First-principles data

At the LDA level, L12 CrPd3 (uniaxial [001] strain of -1.5%) shows a density of states within about 0.4 eV of the Fermi level of 1.128 states/eV per atom, a largest spin moment on one atom of 2.701 μB, an energy relative to the unstrained cell of 1.390 meV/atom and a uniaxial stress, positive in tension of -2.194 GPa. At the HSE06+D3(BJ) level, WTiSe3Te in P3m1, trigonal (-4.5% biaxial strain in (0001), no Poisson relaxation) shows a density of states within about 0.4 eV of the Fermi level of 0.259 states/eV per atom, an energy relative to the unstrained cell of 47.53 meV/atom and a mean in-plane stress, positive in tension of -9.005 GPa. According to LDA, In4AlBi5 in I-4 has a density of states within about 0.4 eV of the Fermi level of 0.108 states/eV per atom. At the LDA level, ordered Fe3Al0.5Ga0.5Si2 in I4/mmm, tetragonal shows a density of states within about 0.4 eV of the Fermi level of 0.634 states/eV per atom. At the r2SCAN+rVV10 level, mercury tin sulfide (HgSnS2) in P4/mmm, tetragonal shows a density of states within about 0.4 eV of the Fermi level of 0.211 states/eV per atom, a shear modulus (Hill average) of 26.20 GPa, a Young's modulus (Hill average) of 69.95 GPa, a highest zone-centre vibration of the computed cell of 228.3 cm⁻¹ and a Poisson's ratio (Hill average) of 0.335. At the r2SCAN level, SrGaB2S5O in P1, triclinic shows a density of states within about 0.4 eV of the Fermi level of 0.186 states/eV per atom and a highest zone-centre vibration of the computed cell of 1263 cm⁻¹. At the PBEsol level, Ca4Pt in Pm-3m shows a density of states within about 0.4 eV of the Fermi level of 0.651 states/eV per atom and a highest zone-centre vibration of the computed cell of 259.0 cm⁻¹. At the PBEsol level, barium niobium oxide (BaNbO3) in Cmmm, orthorhombic (in the unit cell of SrNbO3) shows a density of states within about 0.4 eV of the Fermi level of 0.228 states/eV per atom. At the r2SCAN level, Nb2Ni3RhAl6 intermetallic in I4mm, tetragonal shows a density of states within about 0.4 eV of the Fermi level of 0.455 states/eV per atom, a highest zone-centre vibration of the computed cell of 367.7 cm⁻¹ and an energy of mixing from NbNi2Al3 and NbRh2Al3 in the P4/mmm structure of 17.48 meV/atom. At the HISS level, Zr8AgAuIn2 intermetallic in C2/m, monoclinic shows a density of states within about 0.4 eV of the Fermi level of 0.602 states/eV per atom and an energy of mixing from Zr4AgIn and Zr4AuIn in the Cmmm structure of 0.709 meV/atom. According to TM, Nb10MnRe intermetallic in I4/mmm, tetragonal has a density of states within about 0.4 eV of the Fermi level of 0.972 states/eV per atom. According to r2SCAN, titanium cobalt sulfide (TiCo5S6) in P-31m, trigonal has a density of states within about 0.4 eV of the Fermi level of 0.725 states/eV per atom and a highest zone-centre vibration of the computed cell of 398.3 cm⁻¹. According to r2SCAN+SOC, ordered Ta1.25Nb0.75Pt in I4mm, tetragonal has a density of states within about 0.4 eV of the Fermi level of 0.746 states/eV per atom and an energy of mixing from Nb2Pt and Ta2Pt in the P4/nmm structure of -14.99 meV/atom. According to r2SCAN+rVV10, Hf2ZrZn3Al6 intermetallic in C2/m, monoclinic has a density of states within about 0.4 eV of the Fermi level of 0.248 states/eV per atom and an energy of mixing from HfZnAl2 and ZrZnAl2 in the P4/mmm structure of 0.123 meV/atom. According to LDA, Ta2Ag3Pd intermetallic in Pm, monoclinic has a density of states within about 0.4 eV of the Fermi level of 0.568 states/eV per atom. At the PBEsol level, TiMoCN in P-6, hexagonal (in the unit cell of ZrMoCN) shows a density of states within about 0.4 eV of the Fermi level of 0.477 states/eV per atom.